Crystal, Symmetry, Method, Mass density [g/cc], ΔE vs. competing phases [meV atom⁻¹], Energy of cohesion [eV atom⁻¹]
triclinic GaGe2SbTe6, "P1, no. 1", r2SCAN+rVV10, 5.46, 86, 2.98